Calculated properties

At the PBEsol on HSE06 geometries level, a Cr_Zn center in wurtzite zinc oxide (charge +1, spin 3/2, about Cs symmetry, nucleus: Zn with 4 O at 1.95 to 1.99 Å, 3.32 Å from the atom with the most spin, mean of 2 alike) shows a ⁶⁷Zn electric quadrupole coupling e²qQ/h of 9.77 MHz and an atomic spin population (Voronoi partitioning) of 0.012 electrons.